DFT results

When a titanium–vacancy defect pair (Ti_Hf–V_O) in o-HfO2 (Pca2_1) (global-minimum configuration found for each charge state) is calculated with hybrid DFT (HSE06) (remark: not checked against measurements), the charge-state -1 relaxation volume, Fermi level pinned to the valence band edge is -2.4 Å³ and the V_rel (q = -1, EF = CBM) is -3.8 Å³.
When the decomposition of MoNF4* to MoF4* + N* on the Mo/N-terminated (001) surface of β-Mo2N is calculated with RPBE//rev-vdW-DF2 (remark: this method puts whole depositions too far uphill), the surface reaction energy ΔE, each adsorbate in its own cell is -0.04 eV.
When an O atom (bonded to 1 In and 2 Ga; 2.90 Å from the defect) at an O vacancy holding two H (charge +2; as one H on metal and a hydroxyl; the missing O was bonded to 2 In and 1 Ga; nearest metals Ga at 1.8 Å, In at 2.1 Å, In at 3.0 Å, Ga at 3.7 Å and Ga at 3.7 Å) in glassy InGaZnO4 is calculated with HSE06 on r2SCAN geometries (remark: such values missed their lab check; a learned potential made the glass), the ¹⁷O quadrupolar coupling constant C_Q is 4.59 MHz.
We ran transition-state theory on r2SCAN+rVV10 on the reaction [C2H5O]* + Ru(EtCp)2 → EtCp* + [C2H5O]Ru(EtCp) (Ru(EtCp)2 = bis(ethylcyclopentadienyl)ruthenium) at a full inhibitor layer of ethanol (bound by EtOH + OH* → C2H5O* + H2O; 4.1 per nm²), less one molecule per cell, on a-TiO2 slab with 4.1 surface OH per nm² (cell footprint 1.46 nm², gas pressure set to 10 Pa) (remark: not checked against measurements; from a constrained structure, not a true saddle; one patch of a glass that a learned potential made; the constraint may raise the top; the products lie above the transition state; the separated products may be too high; with estimated vibrations) and found that its log10 of the net rate per site in s⁻¹ at 150 °C, for this reaction in the absence of competing ones is -26.0, its log10 of the net rate per site in s⁻¹ at 250 °C, for this reaction in the absence of competing ones is -20.5 and its log10 of the net rate per site in s⁻¹ at 350 °C, for this reaction in the absence of competing ones is -17.2.
When surface-bound COH on (10-11)-oriented hexagonal MoSi2 with silicon termination is calculated with rev-vdW-DF2 (remark: this method missed its lab check), the formation energy (gas-phase references: CH4, H2O, H2) is 1.89 eV.
When the reaction AsHC(CH3)3* → AsH* + H* + CH2C(CH3)2(g) (β-hydride elimination; the group's β H atom goes to a surface Ge atom that is three or more bonds from its site) at the two atoms of one dimer (Ge-AsHC(CH3)3 and Ge-H) on otherwise clean Si(001)-(2×1) with a Ge top layer (2.36 nm² slab cell) is calculated with HSE06-D3(BJ)//r2SCAN+rVV10 (remark: not checked against measurements), the ΔE_rxn (separated products) is 1.03 eV.
When gaseous Mo(EtCp)(CO)⁺ (triplet, cation of: carbonyl(ethylcyclopentadienyl)molybdenum) is calculated with ωB97X-D3(BJ), the Hirshfeld partial charge on molybdenum is 0.59 e, the EtCp ligand charge (Hirshfeld) is 0.38 e, the Hirshfeld (stockholder) charge of bound CO is 0.03 e, the Hirshfeld spin on Mo is 1.68, the Hirshfeld spin population on the ethylcyclopentadienyl ligand is 0.20 and the Hirshfeld spin on the bound CO is 0.13.
When an O atom (bonded to 2 In and 1 Ga; 3.11 Å from the defect) at interstitial H (charge -1; as H on metal; nearest metals In at 2.0 Å, In at 2.0 Å, In at 2.8 Å, In at 2.9 Å and In at 3.0 Å) in amorphous In-Ga-Zn oxide (In:Ga:Zn = 3:1:1) is calculated with LAK on r2SCAN geometries (remark: such values missed their lab check; a learned potential made the glass; usually not the lowest form at this charge; includes a lasting rearrangement of the glass), the ¹⁷O quadrupolar coupling constant C_Q is 4.70 MHz.
When interstitial O in amorphous In-Ga-Zn oxide (In:Ga:Zn = 1:1:4) (at a site where it rests at charge 0 as a peroxide ion, with O bonded to Zn at 2.02 Å, Zn at 2.06 Å, In at 2.62 Å, and O bonded to Zn at 2.03 Å, Zn at 2.05 Å, Zn at 2.10 Å) is calculated with HSE06 (relaxed in HSE06) (remark: a learned potential made the glass; not checked against measurements, and a related check on crystals missed; the RPA puts such levels lower in energy; one site in one model), the E_CBM - E(0/2−) is 0.72 eV.
When a C atom (in C5CrO5; bonded to Cr, and to 2 Ni and 2 Al of the surface) of reacted Cr(CO)6 (split into C5CrO5 (on Al and Ni) and CO (on Ni)) on bare, unpassivated (110) NiAl (adsorbate coverage of 1.08 per nm²) is calculated with RPBE ΔSCF on r2SCAN+rVV10 geometries (remark: its lab check passed, but had no case like this; other products may be lower), the Fermi-referenced C 1s XPS binding energy calibrated to a single measured peak is 282.86 eV.
We ran r2SCAN+rVV10//rev-vdW-DF2 on HCOOH* → CHOH* + O* on EtCp-precovered Ru(0001) (1.3 EtCp/nm²) (simulation cell of 1.59 nm² in the surface plane) (remark: the same calculation in rev-vdW-DF2 missed its lab check on clean surfaces' barriers; the clean surface's cell may differ in width) and found that its change in transition-state energy from the clean surface, with both energies relative to the gas is 0.10 eV.
We ran hybrid DFT (HSE06) on F_O in amorphous In-Ga-Zn-O (In:Ga:Zn = 1:4:1) (O site, pre-defect bonds to Ga of 1.80/1.81/2.03 Å, EF = EC, vs. ½F2 and ½O2) (remark: a learned potential made the glass; not checked against measurements; one site in one model) and found that its energy required to form the defect in charge state +1 is -0.43 eV.
We ran HISS on interstitial C near the interface of SiO2 with the polar 4H-SiC faces, (0001) and (000-1) (1.0 Å into the amorphous SiO2 from interface 1, the Si face, (0001), of 4H-SiC against SiO2, bonded to 1 H + 1 O + 1 Si at charge +2, bonded to 1 O + 3 Si at charge -2, Fermi level at the VBM of 4H-SiC, against graphite) (remark: one site in one model; not checked against measurements) and found that its formation energy of the -2 charge state is 12.16 eV.
When gaseous ZrCp (name: (cyclopentadienyl)zirconium) is calculated with ωB97M-V//ωB97X-D3(BJ) (remark: a ground state's spin is unsure), the multiplicity of the most stable spin state is 4.
We ran DFT (PBEsol) on off-center O on Pt's site in PtSi (Pnma) (remark: the crystal distorts easily, so it may depend on the cell) and found that its relaxation volume in a 192-site supercell is -2.6 Å³, its separation between the defect atom and its nearest Si neighbour is 1.75 angstrom, its O defect-atom offset from the site center, Δr is 1.20 angstrom and its Q_Bader(O), defect atom is -1.73 e.
When one Ir atom on free-standing monolayer 1H-MoSe2 with a vacancy of one Mo and all its six Se neighbours is calculated with rev-vdW-DF2 on r2SCAN+rVV10 geometries (remark: the same calculation in r2SCAN+rVV10 missed its lab check; includes a lasting relaxation of the sheet; the empty opening is metastable), the depth of the deepest binding site below the free-atom energy (positive if bound) is 8.76 eV and the ΔE at the most stable site, relative to an adatom on the defect-free sheet is -5.60 eV.